crystal, symmetry, case, theory, typical nearest-neighbor distance d(La–La) [Å], typical d_NN(La→Al) [Å], typical nearest-neighbor distance d(Al–Al) [Å]
LaAl₂, No. 227, "random distribution of lanthanum vacancies, La-site fraction 18%, overall site fraction 5.9/100", GGA-PBEsol, 3.50, 3.23, 2.79